Computed values

orthorhombic Nb1 Ta1 Ti1 (Fmm2, #42); r2SCAN; sizes of spin moments (with spin-orbit coupling, Ti): 0.57 μB
tetragonal As4 La2 Rh3 Ru1 (P$\bar{4}$m2, #115); r2SCAN; interband ε2 (0.5 eV): 48; interband ε2 (0.75 eV): 28; interband ε2 (1 eV): 25; interband ε2 (1.25 eV): 27; interband ε2 (1.5 eV): 19; interband ε2 (2 eV): 18